Formula; Space group; System; Method; Remark; Result
Ru(0001)/amorphous SiO2/Ru(0001) with an excess of 1.1 O atoms nm⁻²; -; "O atom (bonded to 1 Si at 1.61 Å and 1 Ru at 2.04 Å with an angle of 146°; 2.1 Å from the defect's centre; 2.0 Å into the amorphous SiO2 from the electrode's outer plane) at an O vacancy (3.8 Å into the amorphous SiO2 from the electrode's outer plane) in a stack"; LAK ΔSCF on r2SCAN geometries; "atoms' shifts narrowly missed their lab check; one small model of the interface; the oxide's binding energies are probably too high"; O 1s BE (vs. E_F, calibrated to one measured line) 529.79 eV
Pt(111) (clean surface); -; "surface Pt atom (bonded to 9 Pt, and to N of the adsorbate; 0.4 Å above the adsorbate-free surface's top heavy atom; one of 3 alike) beside intact adsorbed HfCp(NMe2)3, areal coverage of 0.94 per square nanometer"; r2SCAN on r2SCAN+rVV10 geometries; -; "net Bader charge of the platinum atom in the ground state 0.03 e; Bader charge of Pt with the core hole (hole charge included) 0.07 e"
4H-SiC; P63mc; B on Si's site next to Cl on C's site, in its lowest form at each charge; HSE06 hybrid DFT; not checked against measurements; "relaxation volume in charge state +2 with the Fermi level at the valence band maximum 3.4 Å³; relaxation volume in charge state +2 with the Fermi level at the conduction band minimum 4.1 Å³; dΔE_f/dε for (001) in-plane biaxial strain (positive in tension), q = +2, ε_F = 0 at the VBM -183 meV/%; lowest slope of formation energy vs. tensile strain among defect orientations, uniaxial stress along [100], charge +2, Fermi level at the valence band maximum -93 meV/%; formation energy change per unit tensile strain under [100] uniaxial stress, highest value over orientations, q = +2, E_F at the valence band maximum -31 meV/%"
ZrN (zirconium mononitride); Fm-3m; vacancy-assisted iridium migration, on the Zr sublattice, in a pair with one Zr vacancy; r2SCAN meta-GGA; -; "Bader charge on Ir in the most stable configuration -0.05 e; μ(Ir) in the lowest-energy state 0 Bohr magnetons; relaxation volume in the lowest-energy state 1.5 Å³; minimum Ir-N distance in the ground state 1.98 Å"